Calculated properties

Ca-Y-Mg-Au compound CaY₂MgAu₄ in R3̄m
functional: DFT-r2SCAN
zz component of the Mg electric-field-gradient tensor in its principal axis system: -0.02 ×10²¹ V/m²

Rb₄FeSbCl₁₂ in P4/mmm
functional: r2SCAN+U+rVV10
zz component of the Rb electric-field-gradient tensor in its principal axis system: -1.64 ×10²¹ V/m²
asymmetry parameter η of the Rb EFG tensor: 0.27
Rb NQCC (absolute value): 5.30 MHz
highest ν_NQR(Rb): 2.68 MHz
zz component of the Fe electric-field-gradient tensor in its principal axis system: 0.59 ×10²¹ V/m²
asymmetry parameter η of the Fe EFG tensor: 0.00

K₂Cu₂PdCl₆ (potassium copper palladium chloride) in C2/m
functional: r2SCAN+rVV10
zz component of the K electric-field-gradient tensor in its principal axis system: -1.45 ×10²¹ V/m²
asymmetry parameter η of the K EFG tensor: 0.54
K NQCC (absolute value): 2.12 MHz
highest ν_NQR(K): 1.11 MHz
zz component of the Cu electric-field-gradient tensor in its principal axis system: 10.4 ×10²¹ V/m²
asymmetry parameter η of the Cu EFG tensor: 0.24

TlCu₃S₃ (thallium copper sulfide) in Pm3̄n
functional: DFT-r2SCAN
zz component of the Tl electric-field-gradient tensor in its principal axis system: 0.00 ×10²¹ V/m²
zz component of the Cu electric-field-gradient tensor in its principal axis system: 1.35 ×10²¹ V/m²
asymmetry parameter η of the Cu EFG tensor: 0.00
Cu NQCC (absolute value): 7.16 MHz
highest ν_NQR(Cu): 3.58 MHz
zz component of the S electric-field-gradient tensor in its principal axis system: 8.94 ×10²¹ V/m²

wurtzite cobalt monoxide
functional: r2SCAN+U
zz component of the Co electric-field-gradient tensor in its principal axis system: -0.63 ×10²¹ V/m²
asymmetry parameter η of the Co EFG tensor: 0.13
Co NQCC (absolute value): 6.36 MHz
highest ν_NQR(Co): 1.36 MHz
zz component of the O electric-field-gradient tensor in its principal axis system: -0.16 ×10²¹ V/m²
asymmetry parameter η of the O EFG tensor: 0.94

Co2SbAs in Pmma
functional: DFT-r2SCAN
zz component of the Sb electric-field-gradient tensor in its principal axis system: 12.3 ×10²¹ V/m²
asymmetry parameter η of the Sb EFG tensor: 0.13
Sb NQCC (absolute value): 161 MHz
highest ν_NQR(Sb): 48.1 MHz
zz component of the As electric-field-gradient tensor in its principal axis system: 5.73 ×10²¹ V/m²
asymmetry parameter η of the As EFG tensor: 0.02

CaAgRhF₆ (calcium silver rhodium fluoride) in P4₂nm
functional: DFT-r2SCAN
zz component of the Ag electric-field-gradient tensor in its principal axis system: -2.45 ×10²¹ V/m²
asymmetry parameter η of the Ag EFG tensor: 0.82
zz component of the Ca electric-field-gradient tensor in its principal axis system: 1.61 ×10²¹ V/m²
asymmetry parameter η of the Ca EFG tensor: 0.13
Ca NQCC (absolute value): 1.59 MHz
highest ν_NQR(Ca): 0.340 MHz

Sr₃Zn₂Si₂ (strontium zinc silicide) in C2/m
functional: DFT-r2SCAN
zz component of the Zn electric-field-gradient tensor in its principal axis system: 10.3 ×10²¹ V/m²
asymmetry parameter η of the Zn EFG tensor: 0.39
Zn NQCC (absolute value): 30.3 MHz
highest ν_NQR(Zn): 8.85 MHz
zz component of the Si electric-field-gradient tensor in its principal axis system: 3.42 ×10²¹ V/m²
asymmetry parameter η of the Si EFG tensor: 0.33

LiCa₄B₃N₆ in Im3̄m
functional: DFT-r2SCAN
zz component of the Li electric-field-gradient tensor in its principal axis system: 0.00 ×10²¹ V/m²
zz component of the Ca electric-field-gradient tensor in its principal axis system: -3.91 ×10²¹ V/m²
asymmetry parameter η of the Ca EFG tensor: 0.00
Ca NQCC (absolute value): 3.86 MHz
highest ν_NQR(Ca): 0.826 MHz
zz component of the B electric-field-gradient tensor in its principal axis system: -3.58 ×10²¹ V/m²

barium nickel vanadate in R3̄
functional: r2SCAN+U
zz component of the Ba electric-field-gradient tensor in its principal axis system: 4.07 ×10²¹ V/m²
asymmetry parameter η of the Ba EFG tensor: 0.00
Ba NQCC (absolute value): 23.2 MHz
highest ν_NQR(Ba): 11.6 MHz
zz component of the Ni electric-field-gradient tensor in its principal axis system: 0.33 ×10²¹ V/m²
asymmetry parameter η of the Ni EFG tensor: 0.00

KCuCl2F in I4/mcm
functional: r2SCAN+U
zz component of the F electric-field-gradient tensor in its principal axis system: 18.0 ×10²¹ V/m²
asymmetry parameter η of the F EFG tensor: 0.00

Ca2YZrAs4 in P2/m
functional: DFT-r2SCAN
zz component of the Y electric-field-gradient tensor in its principal axis system: 0.74 ×10²¹ V/m²
asymmetry parameter η of the Y EFG tensor: 0.74
zz component of the Zr electric-field-gradient tensor in its principal axis system: -1.56 ×10²¹ V/m²
asymmetry parameter η of the Zr EFG tensor: 0.60
Zr NQCC (absolute value): 6.65 MHz
highest ν_NQR(Zr): 1.88 MHz

Sc-Rh-Ga compound ScRhGa₃ in Pm3̄m
functional: DFT-r2SCAN
zz component of the Sc electric-field-gradient tensor in its principal axis system: 3.37 ×10²¹ V/m²
asymmetry parameter η of the Sc EFG tensor: 0.00
Sc NQCC (absolute value): 17.9 MHz
highest ν_NQR(Sc): 3.84 MHz
zz component of the Rh electric-field-gradient tensor in its principal axis system: 4.77 ×10²¹ V/m²
asymmetry parameter η of the Rh EFG tensor: 0.00

Y₄CSe₃ in Cmmm
functional: DFT-r2SCAN
zz component of the C electric-field-gradient tensor in its principal axis system: -0.28 ×10²¹ V/m²
asymmetry parameter η of the C EFG tensor: 0.34

Sc-Zr-Pt-Zn compound ScZrPt₂Zn₂ in P3̄m1
functional: DFT-r2SCAN
zz component of the Sc electric-field-gradient tensor in its principal axis system: 0.30 ×10²¹ V/m²
asymmetry parameter η of the Sc EFG tensor: 0.00
Sc NQCC (absolute value): 1.59 MHz
highest ν_NQR(Sc): 0.340 MHz
zz component of the Zr electric-field-gradient tensor in its principal axis system: 1.90 ×10²¹ V/m²
asymmetry parameter η of the Zr EFG tensor: 0.00

ScHf₅N₅ (scandium hafnium nitride) in C2/m
functional: DFT-r2SCAN
zz component of the Sc electric-field-gradient tensor in its principal axis system: -0.84 ×10²¹ V/m²
asymmetry parameter η of the Sc EFG tensor: 0.37
Sc NQCC (absolute value): 4.47 MHz
highest ν_NQR(Sc): 0.944 MHz